methylated amorphous SiO2 with 2.8 Si-CH3/nm² and 1.4 OH/nm² (model of SiOCH), dicarbonyl(cyclopentadienyl)cobalt adsorbed on a full inhibitor layer of bis(dimethylamino)dimethylsilane (bound by SiMe2(NMe2)2 + H* → SiC4H12N* + C2H7N; 0.7 per nm²), lateral cell area 1.45 nm², under 10 Pa of gas; transition-state theory on HSE06-D3(BJ)//r2SCAN+rVV10 (remark: not checked against measurements; one patch of a glass that a learned potential made; the slab may have a lower form; with estimated vibrations); log10 of the equilibrium fractional coverage by the intact molecule, ignoring reactions (250 °C) -8.1
free-standing α-PbO2-type (Pbcn) SnO2(110) slab with 3 cation layers, Miller indices referred to a 4.7 × 5.7 × 5.2 Å cell, clean surface; PBEsol on r2SCAN+rVV10 geometries (remark: not checked against measurements); surface energy (mean of both faces) 1.3 J/m²; energy relative to the bulk rutile (P42/mnm) phase 583.8 meV per cation; energy of the crystal that it was cut from relative to the bulk rutile (P42/mnm) phase 42.4 meV per cation; magnitude of the difference between its faces' vacuum levels 0.00 eV
Rh (space group Fm-3m), diffusion of Rh-site Ru via Rh vacancies, path: the lowest for long-range travel; RPBE (remark: a rival form or path lies close; the same calculation in PBEsol missed its lab check); lowest principal value of the saddle's elastic dipole less the ground state's orientation average (positive if it expands the crystal) 0.3 eV; middle principal value of the saddle's elastic dipole less the ground state's orientation average (positive if it expands the crystal) 2.9 eV; highest principal value of the saddle's elastic dipole less the ground state's orientation average (positive if it expands the crystal) 12.7 eV
dissociation of adsorbed CH2CHC into adsorbed CHCHC and H on Ni(111); harmonic transition-state theory on rev-vdW-DF2 (remark: this method missed its lab check on barriers); log10 of the forward rate constant in s⁻¹ (200 °C) 8.8; log10 of the forward rate constant in s⁻¹ (300 °C) 9.6; log10 of the forward rate constant in s⁻¹ (400 °C) 10.1; log10 of the backward rate constant in s⁻¹ (300 °C, per site at unit coverages) 8.2
rocksalt HfC (space group Fm-3m), at the r2SCAN equilibrium geometry; LAK; product ρλ of resistivity and mean free path (constant mean free path) 28.2 ×10⁻¹⁶ Ω m²
CaAg2 (space group Imma), r2SCAN-optimized geometry with lattice parameters a < b < c; r2SCAN + Boltzmann transport with a constant mean free path (remark: not checked against measurements); transverse orbital magnetoresistance Δρ/ρ (averaged over three axes, with field times mean free path at 100 T nm) 2.5 %; transverse orbital magnetoresistance Δρ/ρ (averaged over three axes, with field times mean free path at 1000 T nm) 50 %; longitudinal orbital magnetoresistance Δρ/ρ (averaged over three axes, with field times mean free path at 100 T nm) 1.5 %; longitudinal orbital magnetoresistance Δρ/ρ (averaged over three axes, with field times mean free path at 1000 T nm) 23 %
β-Si3N4, Se on the N site, N site with 3 Si ligands, mean bond length 1.74 Å, net spin moment 0 μB when the charge is +1 and 1 μB when it is 0, metastable geometry at charge 0; r2SCAN (remark: one charge is never the lowest (negative U)); mass-weighted displacement ΔQ between the charge states (+1/0) 2.07 amu^½ Å; largest displacement of an atom between the charge states (+1/0) 0.21 Å
Pca2₁ ZrO2 with 12.5% La on cation sites and 6.25% F on anion sites, σ = 0, Zr28La4O60F4 SQS (one configuration), monodomain, direction 1 = longest axis, direction 3 = +P defined from the fluorite structure; PBEsol (remark: not checked against measurements); elastic constant C44 73 GPa; elastic constant C55 68 GPa; elastic constant C66 90 GPa
gaseous Cu(NCMe), name: (acetonitrile)copper; ωB97M-V//ωB97X-D3(BJ) (remark: not checked against measurements); adiabatic ionization energy 5.40 eV
non-crystalline In-Zn oxide of metal composition In:Zn = 1:2, O atom (bonded to 2 In and 2 Zn; 1.49 Å from the defect) at interstitial H (charge +1; as a hydroxyl; nearest metals Zn at 2.4 Å, Zn at 2.6 Å, Zn at 2.6 Å, Zn at 2.6 Å and Zn at 2.7 Å); r2SCAN (remark: not checked against measurements; a learned potential made the glass; the structure isn't a minimum in HSE06; without the cell's charged background, about 0.2 eV higher per unit of positive charge; with the core hole its sign may differ); initial-state O 1s binding-energy shift (relative to its element's mean in the defect-free film) 0.18 eV; initial-state O 1s binding-energy shift (relative to the same atom without the defect) 0.14 eV
4H-SiC(0001), with one H on each top Si atom; HSE06//r2SCAN+rVV10 (remark: a thin slab's edges, which may be those of its other face); valence band maximum relative to the vacuum level -6.51 eV; conduction band minimum relative to the vacuum level -3.08 eV
zincblende GaAs (space group F-43m), H at an interstitial site, charge +1, atom: Ga with 1 H at 1.87 Å and 3 As at 2.40 Å, 1.9 Å from the defect; r2SCAN ΔSCF (remark: such values missed their lab check, which had only other elements; one k-point can split like atoms by about 0.3 eV); core-level Ga 2p binding-energy shift (relative to the perfect crystal) 0.76 eV; initial-state part of the Ga 2p shift (relative to the perfect crystal) 0.78 eV; final-state (screening) part of the Ga 2p shift (relative to the perfect crystal) -0.02 eV
AlSb (space group F-43m), P on the Al site, uncharged; HSE06 (remark: its small supercell probably lowers the symmetry; from a small supercell, whose images affect the defect strongly); on-site force constant of P (softest direction) 6.5 eV/Å²; on-site force constant of P (intermediate direction) 6.9 eV/Å²; on-site force constant of P (stiffest direction) 6.9 eV/Å²
CoSi2 (space group Fm-3m), Al on the Co site; RPBE on r2SCAN geometries (remark: not checked against measurements); solution energy (against bulk Al and bulk Co) 2.24 eV
InGaZnO4 (space group P2/m), Al on the Ga site adjacent to an O vacancy defect, no cation disorder, O site with first shell of 1 Ga + 3 In at mean distance 2.15 Å, net spin moment 0 μB in charge state +2 and 1 μB in charge state +1; HSE06 (remark: one charge is never the lowest (negative U); the pair isn't bound at some charges; such values missed their lab check); relaxation energy (charge +2, from the geometry of charge +1) 0.95 eV; Huang Rhys factor (charge +2, from the geometry of charge +1) 35; effective phonon energy (charge +2, along the +2/+1 configuration coordinate) 22 meV; effective phonon energy (charge +1, along the +2/+1 configuration coordinate) 19 meV; emission width at 0 K (hole capture at charge +1) 0.45 eV
unsupported (011) nanosheet comprising 4 cationic layers of m-ZrO2 (P21/c), before adsorption; one-shot HSE06 on r2SCAN+rVV10 orbitals and geometries (remark: not checked against measurements; the k-mesh can miss a band edge); electron affinity (from the bulk band edge, mean of both faces) 1.75 eV
N on O's site in amorphous In-Ga-Zn oxide (In:Ga:Zn = 3:2:1), at an O site originally bonded to Ga at 1.85 Å, Ga at 1.97 Å, In at 2.25 Å, In at 2.63 Å, Fermi level at the conduction band minimum, against ½N2 and ½O2; r2SCAN (remark: a learned potential made the glass; not checked against measurements, and a related check on crystals missed; one site in one model); formation energy (charge +1) 5.79 eV
clean (110) facet of Mo, reaction MoOCl4 → MoOCl3* + Cl* at a full inhibitor layer of bis(dimethylamino)dimethylsilane (bound by SiMe2(NMe2)2 → SiC6H17N2* + ½ H2; 2.0 per nm²), less one molecule per cell,, lateral cell area: 1.54 nm²; r2SCAN+rVV10 (remark: not checked against measurements; other bonds change too); reaction energy (from the separated reactants to the adsorbed products) -7.58 eV
gas-phase EI fragmentation pathway RuBr2 + e⁻ → RuBr + Br⁺ + 2e⁻; CCSD(T)//ωB97X-D3(BJ) (remark: not checked against measurements; includes a large, rough spin-orbit shift); thermochemical threshold energy at 0 K 15.08 eV
interstitial F in amorphous Ga-Zn oxide (Ga:Zn = 1:5), at a site where it rests at charge -1 as a fluoride ion, with F bonded to Zn at 1.95 Å, Zn at 2.02 Å, Zn at 2.21 Å, Fermi level at the conduction band minimum, against ½F2; r2SCAN (remark: a learned potential made the glass; not checked against measurements; one site in one model); formation energy (charge -1) -3.80 eV
La2Sn5 (space group Cmmm), r2SCAN structure, axes a < c < b; HSE06 + Boltzmann transport with a constant mean free path (remark: the same calculation in r2SCAN missed its lab check; so anisotropic that a polycrystal's value can lie far from the mean); apparent carrier density from the size of the mean Hall coefficient at 295 K 1.41 ×10²² cm⁻³; Hall mobility at 295 K per nm of mean free path 1.66 cm²/(V s)
dissociation of adsorbed PF into adsorbed F and P on Al-terminated RuAl(100); harmonic transition-state theory on optB88-vdW//rev-vdW-DF2 (remark: the same calculation in rev-vdW-DF2 missed its lab check on barriers; no saddle, as the path falls straight to the products); log10 of the forward rate constant in s⁻¹ (200 °C) 10.5; log10 of the forward rate constant in s⁻¹ (300 °C) 10.8; log10 of the forward rate constant in s⁻¹ (400 °C) 11.1; log10 of the backward rate constant in s⁻¹ (300 °C, per site at unit coverages) -9.0
YB12 (space group Fm-3m), at the r2SCAN equilibrium geometry; PBEsol; mean Fermi velocity 10.4 ×10⁵ m/s
uncovered (0001) face of ruthenium, surface Ru atom (bonded to 9 Ru, and to Mo of the adsorbate; 0.1 Å above the adsorbate-free surface's top heavy atom; one of 2 alike) beside the adsorbed product of the step MoCl3* → MoCl2* + Cl* (earlier: MoCl5 dissociates at its bond to Cl, then the fragment gives Cl to the face), adsorption density 0.99 nm⁻²; r2SCAN+rVV10 (remark: the product may have lower forms); shortest bond length Ru-Ru 2.60 Å; longest bond length Ru-Ru 2.91 Å; bond length Ru-Mo (to the adsorbate) 2.26 Å
aqueous conversion of [Pb(C3H4N2)(H2O)3]²⁺ (distorted seesaw, singlet, ligand bound by 1 ring N, protonated at ring N) to [Pb(C3H4N2)(H2O)5]²⁺ (pentagonal pyramidal, singlet, ligand bound by 1 ring N, protonated at ring N), balanced by liquid water; ligand, in any protonation state: imidazole; PBE0-D3(BJ)/SMD//B3LYP-D4 with no outer waters (remark: not checked against measurements); standard Gibbs energy change at 25 °C 16.2 kJ/mol
gaseous GeMe2(OH)2⁺, doublet, cation of: dihydroxydimethylgermane; ωB97X-D3(BJ); shortest Ge-C distance (center to ligand) 1.916 Å; longest Ge-C distance (center to ligand) 2.254 Å; Ge-O distance (center to ligand) 1.724 Å; C-Ge-C angle 102 degrees; smallest C-Ge-O angle 98 degrees; largest C-Ge-O angle 125 degrees
pair of neutral La and Ir atoms in vacuum, lowest-energy electronic solution found, head-on encounter, energy as E_CM; scalar-relativistic Hartree-Fock (remark: not checked against measurements; lacks spin-orbit coupling, which matters here); distance of closest approach (at 1 eV) 1.887 Å; distance of closest approach (at 3 eV) 1.822 Å; distance of closest approach (at 10 eV) 1.678 Å; distance of closest approach (at 30 eV) 1.489 Å; distance of closest approach (at 100 eV) 1.249 Å; distance of closest approach (at 300 eV) 1.021 Å
tetragonal (P42/nmc) ZrO2 with Lu on 12.5% of the cation sites and Nb on 12.5% of the cation sites, stress-free, one quasi-random Zr24Lu4Nb4O64 cell; PBEsol (remark: not checked against measurements); shortest edge of the pseudocubic cell 5.081 Å; middle edge of the pseudocubic cell 5.099 Å; longest edge of the pseudocubic cell 5.170 Å
the reaction NiI2* → NiI* + I* on Ni-terminated δ-Ni2Si(100) (axes b < a < c); RPBE//rev-vdW-DF2 (remark: no saddle, as the path falls straight to the products; the top lies below the separated reactants or products); energy of the proposed path's top above the adsorbed reactant -0.05 eV
amorphous HfO2 with 6.7×10¹⁴ OH/cm², reaction O-H* + HfCp(NMe2)3 → O-Hf(C5H5)(NMe2)2* + HNMe2 (HfCp(NMe2)3 = (cyclopentadienyl)tris(dimethylamido)hafnium) at a full inhibitor layer of butylphosphonic acid (bound by BuPO3H2 + OH* → PC4H10O3* + H2O; 3.3 per nm²), lateral cell area 1.19 nm², under 10 Pa of gas; transition-state theory on r2SCAN+rVV10 (remark: not checked against measurements; from a constrained structure, not a true saddle; one patch of a glass that a learned potential made; the final products' energy is unknown; with estimated vibrations); log10 of the net rate per site in s⁻¹, ignoring competing reactions (150 °C) -54.4; log10 of the net rate per site in s⁻¹, ignoring competing reactions (250 °C) -45.4; log10 of the net rate per site in s⁻¹, ignoring competing reactions (350 °C) -39.2
amorphous InGaZnO_x (In/Ga/Zn molar ratio 1/3/2), Zn atom (bonded to 4 O at 1.84 to 2.12 Å), quenched sample no. 7, free of defects; r2SCAN with semicore states (remark: such values missed their lab check; a learned potential made the glass); quadrupole coupling C_Q of ⁶⁷Zn -33.7 MHz
aqueous conversion of [Y(C4H4O6)(H2O)5]⁺ (dodecahedral, singlet, ligand bound by 1 alcohol OH and 2 carboxyl O, protonated at alcohol O and coordinated alcohol O) to [Y(C4H4O6)(H2O)4]⁺ (capped trigonal prismatic, singlet, ligand bound by 1 alcohol OH and 2 carboxyl O, protonated at alcohol O and coordinated alcohol O), balanced by liquid water; ligand, in any protonation state: L-tartrate; ωB97M-V/SMD//B3LYP-D4 with no outer waters (remark: not checked against measurements); standard Gibbs energy change at 25 °C 10.8 kJ/mol